Calculated properties

Q: What does r2SCAN meta-GGA give for AlPd [Pnma]?
A: The formation energy is -0.82 eV per atom.
As measured, AlPd (phase not stated) has a formation enthalpy of -185 kJ/mol.

Q: What does MACE-MPA-0 (machine-learned potential) give for Mg2LiY [P4/mmm] (4 + 4 superlattice)?
A: The formation energy is -0.07 eV per atom.

Q: What does r2SCAN meta-GGA give for MnZr4 [I4/m]?
A: The formation energy is 0.05 eV per atom.

Q: What does PBEsol+D3 give for AgAuF4 [Pmmn] (m/n superlattice, m = 2, n = 2) (remark: doubtful: it includes the strain energy of another functional's geometry)?
A: The formation energy is -0.85 eV per atom.

Task: estimate the GGA-PBEsol result for HfIr2Ti2Zr [Imm2] (m/n superlattice, m = 1, n = 1).
Answer: formation energy -0.77 eV per atom

Task: estimate the PET-MAD-S 1.6 (machine-learned potential) result for Mo2PtRuSi2 [P21/c] (m/n superlattice, m = 2, n = 2).
Answer: formation energy -0.45 eV per atom

Task: estimate the HSE06 hybrid DFT result for Cr2P [Fm-3m] (remark: doubtful: it includes the strain energy of another functional's geometry).
Answer: formation energy 0.04 eV per atom

Q: What does GGA-PBEsol give for Ga2IrLi2Ni2Ru [P-4m2] (m/n superlattice, m = 2, n = 2)?
A: The formation energy is -0.25 eV per atom.

Task: estimate the MACE-MPA-0 (machine-learned potential) result for Ti6CN2 [P-31m].
Answer: formation energy -1.12 eV per atom

Task: estimate the r²SCAN+D3(BJ) result for Cl2I2Ti [Cmmm].
Answer: formation energy -1.43 eV per atom

Task: estimate the HSE06 hybrid DFT result for Ca2Pb4Se3Te3 [Pmmm] (m/n superlattice, m = 1, n = 1).
Answer: formation energy -0.98 eV per atom

Task: estimate the r2SCAN meta-GGA result for FeCo4ZnGa2 [P4/mmm] (remark: doubtful).
Answer: formation energy -0.14 eV per atom

Q: What does r²SCAN-L give for Ge2TaV2Zr [P4mm] (remark: doubtful: it includes the strain energy of another functional's geometry)?
A: The formation energy is -0.51 eV per atom.

Q: What does GGA-PBEsol give for Pt2SiSnSr [P4/nmm]?
A: The formation energy is -0.88 eV per atom.

Task: estimate the MS-B86bl result for BaGeSi [P2/m] (m/n superlattice, m = 1, n = 1) (remark: doubtful: it includes the strain energy of another functional's geometry).
Answer: formation energy -0.42 eV per atom

Task: estimate the PET-OMat-S (machine-learned potential) result for AlTe [P63/mmc].
Answer: formation energy -0.19 eV per atom

Q: What does GGA-PBEsol give for Cu2LuScSi2 [P-3m1] (m/n superlattice, m = 1, n = 1)?
A: The formation energy is -0.68 eV per atom.

Task: estimate the GGA-PBEsol result for Co3Fe3Pd2Pt2 [Pmm2] (m/n superlattice, m = 1, n = 1).
Answer: formation energy -0.01 eV per atom

Q: What does GGA-PBEsol give for MoPdCoNiGe2 [P4mm] (2 + 2 superlattice)?
A: The formation energy is -0.25 eV per atom.

Q: What does r²SCAN+SOC give for Au4Ba3Pd4Pt [C2/m] (m/n superlattice, m = 1, n = 1) (remark: doubtful: it includes the strain energy of another functional's geometry)?
A: The formation energy is -0.64 eV per atom.

Task: estimate the WC result for YCu3AsP [P-3m1] (2 + 2 superlattice) (remark: doubtful: it includes the strain energy of another functional's geometry).
Answer: formation energy -0.56 eV per atom

Task: estimate the SevenNet-0 (machine-learned potential) result for CaIrPtSiGe [P21/m] (2 + 2 superlattice).
Answer: formation energy -0.86 eV per atom

Task: estimate the mBEEF result for AgCu2Pt [P2/c] (m/n superlattice, m = 2, n = 2) (remark: doubtful: it includes the strain energy of another functional's geometry).
Answer: formation energy 0.00 eV per atom

Q: What does MACE-MPA-0 (machine-learned potential) give for BaClHO [P63mc]?
A: The formation energy is -2.26 eV per atom.
Measurements on BaClHO (phase not stated) find a formation enthalpy of -2.3636 eV/atom (298 K).